First-principles data

Ba2ScWO6 in R-3m / r2SCAN+U and HSE06 / wavenumber of the highest-lying longitudinal polar phonon 666 cm^-1
Li5NBr2 in Immm / DFT (r2SCAN) / wavenumber of the highest-lying longitudinal polar phonon 687 cm^-1
SrLaAgSeS<sub>2</sub> in Cmcm, No. 63 / r2SCAN and r2SCAN+rVV10 / wavenumber of the highest-lying longitudinal polar phonon 275 cm^-1
CaLaAsS in R3m, No. 160 / r2SCAN and r2SCAN+rVV10 / wavenumber of the highest-lying longitudinal polar phonon 281 cm^-1
Al<sub>2</sub>TeSe<sub>2</sub> in I4<sub>1</sub>md, No. 109 / r2SCAN and r2SCAN+rVV10 / wavenumber of the highest-lying longitudinal polar phonon 443 cm^-1
YAgOTe in P4/nmm, No. 129 / DFT (r2SCAN) / wavenumber of the highest-lying longitudinal polar phonon 532 cm^-1
AgAsO3 in C2/m / DFT (r2SCAN) / wavenumber of the highest-lying longitudinal polar phonon 735 cm^-1
olivine-type Mg<sub>2</sub>SnSe<sub>4</sub> / r2SCAN and r2SCAN+rVV10 / wavenumber of the highest-lying longitudinal polar phonon 321 cm^-1
ZnNiF<sub>6</sub> in R-3, No. 148 / r2SCAN+U / wavenumber of the highest-lying longitudinal polar phonon 685 cm^-1
ZnMoN<sub>2</sub> in P6<sub>3</sub>/mmc, No. 194 / DFT (r2SCAN) / wavenumber of the highest-lying longitudinal polar phonon 721 cm^-1
ScTaNbO<sub>6</sub> in P4<sub>2</sub>nm, No. 102 / r2SCAN and HSE06 / wavenumber of the highest-lying longitudinal polar phonon 825 cm^-1
Y3RuO6 in R-3 / r2SCAN and HSE06 / wavenumber of the highest-lying longitudinal polar phonon 662 cm^-1